Computed values

Crystal	Space group	Method	Result
Sc3AsTe2	C2/c, no. 15	r²SCAN	N_3d(EF) of Sc in states/(eV·Sc atom) 1.05; N_4s(EF) of As in states/(eV·As atom) 0.003; N_4p(EF) of As in states/(eV·As atom) 0.050; N_5s(EF) of Te in states/(eV·Te atom) 0.005; N_5p(EF) of Te in states/(eV·Te atom) 0.065
SrCa4Au2	P2_1/m, no. 11	r²SCAN	N_4d(EF) of Sr in states/(eV·Sr atom) 0.85; N_3d(EF) of Ca in states/(eV·Ca atom) 0.65; N_5d(EF) of Au in states/(eV·Au atom) 0.044
HfVSi	Pnma, no. 62	r²SCAN	average Bader volume per Hf atom 14.5 Å³; average Bader volume per V atom 12.5 Å³; average Bader volume per Si atom 20.5 Å³
NaTl3Ce2Se6	C2/m, no. 12	r2SCAN with spin–orbit coupling	SOC-induced valence-band spin splitting 0.00 meV; linear-in-k valence-band spin-splitting parameter 0.00 eV Å; spin splitting of the conduction band 0.00 meV; k-linear conduction-band spin-splitting coefficient 0.00 eV Å
Ba3CuTi2O8	C2/m, no. 12	HSE	maximum absolute site-projected moment within Cu spheres 0.78 μ_B
CuHfZrS4	Imma, no. 74	r²SCAN	unscreened free-carrier plasma energy ħω_p 3.22 eV; lowest principal unscreened plasma frequency 3.07 eV; lowest plasmon energy 19.77 eV; total solar absorptance of an opaque surface 66 %; visible transmittance T_vis at a film thickness of 10 nm 39 %; width of the hyperbolic region 0.00 eV
TlV4O8	Cm, no. 8	r2SCAN+U	Curie temp. 130 K; molecular-field ordering temperature 221 K; Weiss temperature 196 K; spin-wave bandwidth 172 meV; spin-wave stiffness constant D 113 meV Å²; micromagnetic exchange stiffness 1.5 pJ/m
NaScAs2O7	C2, no. 5	GW (G₀W₀@r2SCAN)	calculated energy band gap 7.0 eV
CdAlBO4	I-4	r²SCAN	calculated smallest direct band-gap energy Eg,dir 4.12 eV
C5H6O7U	P2_1, no. 4	r2SCAN+rVV10 shifted to the HSE06 gap	direct absorption edge (α = 1 μm⁻¹) 4.61 eV; calculated absorption onset relative to the band gap 0.09 eV; direct absorption edge (α = 10 μm⁻¹) 4.80 eV; optical absorption coefficient for vertical transitions at a wavelength of 589 nm 0.00 per μm; η_max of an ideal 0.5 μm thick solar cell (direct transitions only) 0.0 %
CaYbNi4Ge2	P-6m2, no. 187	r²SCAN	DOS at the Fermi level 0.76 per eV per atom
MgCuAuIn	F-43m, no. 216	r²SCAN	enthalpy of formation -0.2 eV atom⁻¹